Calculated properties

one Ga atom on free-standing monolayer 1H-MoS2 with a 21.8° tilt boundary of pentagons and heptagons, with Mo-Mo bonds / HSE06+rVV10 on r²SCAN+rVV10 geometries (remark: not checked against measurements; assumes that the spin changes freely; leaving the opening costs more) / through-sheet diffusion barrier from where the atom lands: 0.34 eV
amorphous 4:1:1 indium-gallium-zinc oxide, Ga atom (with a share of the trapped electrons; neighbours O at 1.91, 1.91 and 1.92 Å; nearest metal Zn at 2.44 Å; 2.84 Å from the defect) at interstitial H (charge -1; as a hydroxyl; nearest metals Zn at 2.3 Å, Ga at 2.5 Å, In at 2.5 Å, Zn at 2.7 Å and Ga at 2.8 Å) / r²SCAN (remark: such values missed their lab check; a learned potential made the glass; it may ionize in a larger cell; metals trap two of the electrons, and in HSE06 such forms are almost never as stable as charge +1; the sign means little, as η is near 1) / ⁷¹Ga quadrupole coupling constant (C_Q): 21.2 MHz / EFG asymmetry parameter η: 0.96
hexagonal Pd₂Si (palladium silicide) in P6̄2m, hop of a host Pd atom into an adjacent Pd vacancy, 2.82 Å hop from the 3f to the 3g Pd sublattice, along (-0.34, 0, 0.5) in crystal coordinates / LAK + a wind-force scattering model (remark: the same calculation in r2SCAN missed its lab check; the crystal distorts easily, so it may depend on the cell; its sign is often wrong in transition metals) / electron-wind coefficient K = Z*_wind ρ for current along the jump (negative for a push along the electron flow): -186 μΩ·cm
process e⁻ + LaH₂(OH) → LaH₂ + OH⁻ (dissociative attachment, gas phase) / PBE0-D3(BJ)//ωB97X-D3(BJ) (remark: not checked against measurements) / minimum energy thermochemically required for the reaction at 0 K: 3.68 eV
OH⁻-induced splitting of the Si–Si linkage in Si(OH)₃-SiH₃ (a molecular model of silicon) in water with N(CH₃)₄⁺ present, associative route in 1 M pre-associated etchant with 3 extra explicit solvent waters / ωB97M-V/C-PCM//B3LYP-D4 (remark: this method missed its lab check) / Gibbs energy change ΔG for forming the prereaction complex from the separated reactants at 25 °C: -36.3 kJ mol⁻¹ / relative Gibbs energy of TS1 (Si-O formation, 25 °C, separated reactants taken as zero): 17.8 kJ mol⁻¹ / relative free energy ΔG of the adduct IM1 at 25 °C (separated reactants taken as zero): -4.2 kJ mol⁻¹ / Gibbs free energy of TS2 (Si–Si bond cleavage) relative to the separated reactants at 25 °C: -4.4 kJ mol⁻¹ / ΔG(IM2) relative to isolated reactants (bond cleaved, new group on central atom, T = 25 °C): -46.8 kJ mol⁻¹ / free energy of the third activated complex (H transfer) relative to the sum of the individual reactant free energies at 25 °C: -40.0 kJ mol⁻¹
inward migration of B at the Al₃Ta(110) surface with Al termination, 1.4 × 10¹⁴ B atoms/cm², from the preferred adsorption site to the preferred site up to 2.15 Å below the surface / r²SCAN+rVV10 on rescaled rev-vdW-DF2 geometries (remark: not checked against measurements; a lower route may have been missed; the saddle leads to a state with a displaced host atom) / overall barrier height excluding zero-point energy: 0.53 eV
one Cd atom on ideal, vacancy-free freestanding monolayer graphene / RPBE on r²SCAN+rVV10 geometries (remark: the same calculation in r2SCAN+rVV10 missed its lab check) / E_bind at the most favourable binding site, free-atom reference, positive when bound: -0.12 eV / relative energy of the permeation transition state (reference: isolated atom): 12.83 eV
β-Ga2O3 in C2/m, N on O's site, charge +2, spin 1/2, on the O site with 3 Ga at a mean 1.91 Å, about C1 symmetry, nucleus: O with 3 Ga at 1.83 to 1.95 Å, 2.65 Å from the atom with the most spin / r²SCAN on HSE06 geometries / oxygen-17 quadrupole coupling constant (QCC): 4.88 MHz / Voronoi spin population of the atom: 0.024 electrons
hydrogen-passivated Si₀.₅Ge₀.₅(100)-(2×1) surface with a single H on every dimer atom, reaction Ge-H* + Hf(NMe2)4 → Ge-Hf(NMe2)3* + HNMe2 (Hf(NMe2)4 = tetrakis(dimethylamido)hafnium), 1.22 nm² supercell, gas pressure 10 Pa / transition-state theory on ωB97M-V//r²SCAN+rVV10 (remark: r2SCAN+rVV10 missed its lab check on sticking probabilities; one random arrangement of the alloy) / base-10 logarithm of the per-site net rate in s⁻¹ at 150 °C, assuming no competing reactions: -0.3 / base-10 logarithm of the per-site net rate in s⁻¹ at 250 °C, assuming no competing reactions: -0.7 / base-10 logarithm of the per-site net rate in s⁻¹ at 350 °C, assuming no competing reactions: -1.0 / base-10 logarithm of the per-site net rate in s⁻¹ at 450 °C, assuming no competing reactions: -1.2
WCl₅ adsorbed on F-terminated Si(100)-(2×1) with one F per dimer atom, non-dissociative adsorption, θ = 0.85 nm⁻² / r²SCAN+rVV10 / net charge of the adsorbed species by Bader partitioning: 0.04 e / ΔE_vac on adsorption: -0.45 eV / adsorbate spin magnetic moment from Hirshfeld partitioning (absolute value): 0.97 μB
third transition state in the aqueous cleavage of the Si-O bond of SiF2-O in the ring SiF2O(SiH2O) (a cluster model of strained SiO2) by HF2⁻, 3 further explicit waters, etchant at 1 mol/L, associative path; at this point: Si-F forms, Si-O breaks and 4 H transfers / B3LYP-D4/C-PCM / Si–O distance to the leaving group: 1.838 Å / magnitude of the imaginary vibrational frequency: 216 1/cm / r(Si–F, forming): 2.169 Å / angle between the incoming and leaving groups at the reaction center: 85 deg
polar Pca2₁ phase of ZrO₂ with 6.25 cat.% Ga and 6.25 cat.% Nb, fully relaxed, single Zr₂₈Ga₂Nb₂O₆₄ SQS / r²SCAN+rVV10 / effective coordination number (ECN) of O: 3.3 / mean O bond length: 2.122 Å
reaction Mo((CH3)3CNH)(NH3)* → Mo((CH3)3CN)(NH3)* + H* on Mo/N-terminated β-Mo2N(001) / rev-vdW-DF2 (remark: this method missed its lab check; the program warned about an electronic state; the barrier may be too low, as DFT didn't follow the whole path) / barrier height from the adsorbed reactant to the transition state: 1.06 eV
bare W(110), full inhibitor layer of 2,2,6,6-tetramethyl-3,5-heptanedione (enol) (bound by Hthd → C11H19O2* + ½ H2), 1.48 nm² cell, 1.3 molecules per nm² / r²SCAN+rVV10 (remark: this form may be reached only by further steps) / workfunction: 3.40 eV
TiN(111) ending in a complete oxygen layer at the would-be nitrogen sites, with every third O atom bonded to H, reaction O-H* + Ru(EtCp)(NC4H4) → O-Ru(NC4H4)* + EtCpH (Ru(EtCp)(NC4H4) = (ethylcyclopentadienyl)(pyrrolyl)ruthenium), 0.93 nm² periodic slab model / r²SCAN+rVV10 / newly formed Ru-O bond length in the product: 2.17 Å
4H-silicon carbide in P6₃mc, sodium on the carbon site (Na_C), polytype 4H, h site, charge q = +3, relaxed off-site into a configuration resembling Na_i–V_C, free-carrier scattering omitted, defect density 1e20/cm³, directional average / r²SCAN + T-matrix and Boltzmann transport (remark: this method missed its lab check on dopants that give free carriers) / lattice thermal conductivity κL at 300 K in the mass-only approximation for defect scattering: 397 W/(m·K)
dissociation of gaseous MnCl(CO)⁻ into MnCl⁻ and CO / ωB97M-V//ωB97X-D3(BJ) (remark: not checked against measurements; spin-contaminated; the ion may have a lower form) / dissociation energy D_0: 0.15 eV
displacement of H₂O from neutral [GaCl₃(H₂O)] by Cl⁻ in water to give the [GaCl₄]⁻ anion / r²SCAN-D4/SMD//B3LYP-D4 with no outer waters (remark: the same calculation in ωB97M-V/SMD missed its lab check; the method's mean absolute error on like measurements is 8.8 log units) / log K for binding at 25 °C: 12.8
gaseous RhMeF, name: fluoro(methyl)rhodium / PBE0-D3(BJ)//ωB97X-D3(BJ) / ΔEel(doublet → quartet): 0.23 eV
freestanding (001)-oriented ZrO₂ thin film 6 cation layers thick, cut from the ferroelectric orthorhombic Pca2_1 phase, 1×2 slab, polar c axis, 1 added F⁻ at the positive face and as many F on O sites at the negative face per 53 Å² cell / r²SCAN+rVV10 (remark: not checked against measurements; the k-mesh can miss a band edge) / ionization potential (IP) on the positive-polarization side: 8.17 eV / E_vac − E_VBM at the negative polar surface: 7.71 eV / electron affinity χ of the positively poled surface: 4.13 eV / electron affinity of the negative polar surface: 3.68 eV / computed band gap Eg (counting any surface states): 4.03 eV
gas-phase reaction Co(CO)3(NO) → Co(CO)3 + NO / ωB97M(2)//PBE0-D3(BJ) (remark: not checked against measurements; the functionals disagree widely; far from the other functionals) / bond dissociation energy at 298 K (as an enthalpy): 322.4 kJ mol⁻¹
clean Ru(0001) surface, H2 adsorbed on a full inhibitor layer of 3-hexyne (bound by hexyne → C6H9* + ½ H2; 3.2 per nm²), 1.57 nm² periodic slab model / r²SCAN+rVV10 (remark: this method missed its lab check on layers' densities and losses) / adsorption energy for molecular (undissociated) adsorption, negative if favourable: -0.06 eV
NF3 adsorbed on bare CoSi2(111), ending in a Si-Co-Si trilayer, coverage 0.91 per nm², intact / vdW-DF2 (remark: not checked against measurements; at best metastable, as a reacted form is lower in r2SCAN+rVV10) / adsorption energy E_ads (negative = exothermic): -0.17 eV
gas-phase unimolecular decomposition of the MoCl₂(OH) cation to the MoCl₂ cation and neutral OH / ωB97M-V//ωB97X-D3(BJ) (remark: not checked against measurements) / dissociation energy D_0: 4.43 eV
polar orthorhombic (Pca21) Hf₀.₅Zr₀.₅O₂ with Fe on 18.8% of the cation sites and compensating vacancies on 4.69% of the O sites, zero external stress, one Hf₁₃Zr₁₃Fe₆O₆₁ SQS supercell, one domain, index 1 for the long axis and 3 for the polar axis, pointing along P relative to fluorite / HSE06 (remark: not checked against measurements; an electronic state is unsure) / d33 piezoelectric coefficient: -2.2 pm/V / d31 piezoelectric coefficient: -3.3 pm/V / d32 piezoelectric coefficient: -1.4 pm/V / d15 piezoelectric coefficient: -3.0 pm/V / d24 piezoelectric coefficient: 9.5 pm/V / substrate-clamped piezoelectric response d33,f along c: -3.45 pm/V
gaseous PCl⁺, doublet, cation of: phosphorus monochloride / ωB97X-D3(BJ) / Hirshfeld charge of the phosphorus atom: 0.70 e / Hirshfeld charge of the chlorine atom: 0.30 e / P Hirshfeld spin population: 0.83 / Cl Hirshfeld spin population: 0.17
antipolar orthorhombic (Pbca) ZrO2 with Ti on 12.5% of the cation sites, stress-free, one quasi-random Zr28Ti4O64 cell / r²SCAN+rVV10 / cell volume divided by the number of cation sites: 32.90 Å^3
H-terminated Ge(111) (one H per top-layer Ge atom), surface Ge atom (bonded to H and 3 Ge; level with the surface's top heavy atom; one of 9 alike) / HSE06 ΔSCF on r²SCAN+rVV10 geometries (remark: a 3p hole stands in for the 3d one) / binding energy Eb of the germanium 3d5/2 level with respect to the vacuum level on a scale anchored to one measured peak: 33.97 eV / Ge 3d5/2 BE shift from the substrate signal: 0.16 eV
silanol-terminated SiO₂(101) in the α-cristobalite structure, αOH = 4.9 OH/nm² (single silanols only), reaction Hf-O-H* + Zr(NMe2)4 → Hf-O-Zr(NMe2)3* + HNMe2 (next cycle's ligand exchange; following O-H* + HfCl4 → O-HfCl3* + HCl and then O-HfCl3* + H2O → O-HfCl2(OH)* + HCl and then O-HfCl2(OH)* + H2O → O-HfCl(OH)2* + HCl and then O-HfCl(OH)2* + H2O → O-Hf(OH)3* + HCl; the grafted Hf is bonded to one O and one OH of the surface), 1.63 nm² simulation cell / transition-state theory on HSE06-D3(BJ)//r²SCAN+rVV10 (remark: r2SCAN+rVV10 missed its lab check on barriers; the products lie above the transition state) / log₁₀ of the first-order rate constant for reaction from the adsorbed state, in s⁻¹, at 100 °C: 10.8 / log₁₀ of the first-order rate constant for reaction from the adsorbed state, in s⁻¹, at 200 °C: 11.2 / log₁₀ of the first-order rate constant for reaction from the adsorbed state, in s⁻¹, at 300 °C: 11.4 / log₁₀ of the first-order rate constant for reaction from the adsorbed state, in s⁻¹, at 400 °C: 11.6
gas-phase reaction BMe2(OEt) → BHMe2 + MeCHO / PBE0-D3(BJ) (remark: not checked against measurements) / HTS − H_reactants at 298 K, single step: 219.1 kJ mol⁻¹ / Δ‡S (one step, 298 K, 1 bar): 1 J/(mol K)
gas-phase reaction Zn(CF3)Cl → ZnCl + CF3 / ωB97M-V//PBE0-D3(BJ) (remark: this method missed its lab check) / bond dissociation energy at 298 K (as an enthalpy): 302.9 kJ mol⁻¹ / ΔG (298 K, 1 bar): 254 kJ mol⁻¹ / ΔG (500 K, 1 bar): 220 kJ mol⁻¹ / ΔG (700 K, 1 bar): 186 kJ mol⁻¹
TaF5 adsorbed on hydroxylated monoclinic HfO2(-111), with 2.3 terminal OH and 2.3 bridging OH per nm², coverage 0.76 per nm², intact / rev-vdW-DF2//r²SCAN+rVV10 (remark: not checked against measurements; partly dissociated, with a bond stretched by over 18%; distant slab atoms move, so it may depend on the cell's size; counts from the monomer, though the vapour can be largely dimers; a bond of the surface opens) / adsorption energy E_ads (negative = exothermic): -2.89 eV